ωB97M-V/SMD//B3LYP-D4 with no outer waters predicts that the aqueous conversion of [Bi(C2H3O2)(OH)(H2O)4]⁺ (pentagonal pyramidal, singlet, ligand bound by 1 carboxyl O) to [Bi(C2H3O2)(OH)(H2O)2]⁺ (square pyramidal, singlet, ligand bound by 2 carboxyl O) (balanced by liquid water; ligand, in any protonation state: acetate) (remark: not checked against measurements) has a ΔG° at 25 °C of -11.2 kJ/mol.

ωB97M-V/SMD//B3LYP-D4 with no outer waters gives the aqueous conversion of [Cd(C6H6O7)(H2O)3] (distorted octahedral, singlet, ligand bound by 1 alcohol OH and 2 carboxyl O, protonated at carboxyl O and coordinated alcohol O) to [Cd(C6H6O7)(H2O)5] (octahedral, singlet, ligand bound by 1 carboxyl O, protonated at alcohol O and carboxyl O) (balanced by liquid water; ligand, in any protonation state: citrate) (remark: not checked against measurements) a ΔG° at 25 °C of 18.1 kJ/mol.

LC-ωPBE-D3(BJ)/SMD//B3LYP-D4 with no outer waters predicts that the aqueous conversion of [InI2(H2O)4]⁺ (distorted octahedral, singlet) to [InI2(H2O)5]⁺ (pentagonal bipyramidal, singlet) (water gained or lost referenced to the liquid) (remark: not checked against measurements) has a ΔG° at 25 °C of 30.4 kJ/mol.

ωB97M-V/SMD//B3LYP-D4 with no outer waters gives the aqueous conversion of [Zn(H2PO4)3(H2O)3]⁻ (octahedral, singlet, ligand bound by 2 phosphoryl O and 1 phosphoryl OH, protonated at coordinated phosphoryl O and phosphoryl O ×5) to [Zn(H2PO4)3(H2O)]⁻ (tetrahedral, singlet, ligand bound by 3 phosphoryl O, protonated at phosphoryl O ×6) (balanced by liquid water; ligand, in any protonation state: phosphate) (remark: not checked against measurements) a ΔG° at 25 °C of -11.0 kJ/mol.